Computed values

MnPdNi4 (F-43m, no. 216), spins up-up-down-down; HISS (remark: doubtful: the cells may be in different spin or electronic states, so their differences needn't come from the stated change); N(E) within ~0.4 eV of E_F 0.257 states/eV per atom; largest single-site spin moment (m_max) 4.492 μB; ΔE vs. the calculation with initially parallel spins -574.3 meV per Mn atom